{"compound": "Cd2HgMg4Sb16Zn(0 1 0) slab", "space_group": "I222", "method": "r2SCAN+rVV10", "surface energy [J/m2]": 0.45}
{"compound": "Al3Ga9O17(01-12) slab", "space_group": "R3m", "method": "r²SCAN", "remark": "may be polar", "surface energy [J/m2]": 1.19}